DFT results

Br₃Cl₃K₂W (Fmm2) by r²SCAN => heat of formation -1.39 eV/atom
Al₂GaInO₆ (Cm) by GGA-PBE => heat of formation -2.28 eV/atom
MgZnBr4 (C2/m), sheet, 1 layer by PBEsol+D3(BJ) (remark: doubtful: it includes the strain energy of another functional's geometry) => heat of formation -1.35 eV/atom
CdMg₃O₆Zn₂ (P3m1) by MACE-MPA-0 (machine-learned potential) => heat of formation -2.08 eV/atom